DFT results

low-cristobalite SiO2 (101) facet terminated by single silanols at 4.9/nm², surface O atom (bonded to Si, and to Zr of the adsorbate; 0.3 Å below the adsorbate-free surface's top heavy atom) beside the adsorbed product of the step O-Zr(C5H5)(NMe2)2* → O-ZrH(C5H5)(NMe2)* + MeN=CH2 (earlier: ZrCp(NMe2)3 binds at O-H and loses NMe2 as HNMe2), coverage = 0.61/nm2 | PBEsol ΔSCF on r2SCAN+rVV10 geometries (remark: its lab check passed, but had no case like this; the product may have lower forms) | O 1s binding energy (referenced to the vacuum level of the adsorbate-free surface, calibrated to one measured line): 536.78 eV | oxygen 1s core-electron binding energy shift (ΔCEBE) from the same level in the substrate: -1.16 eV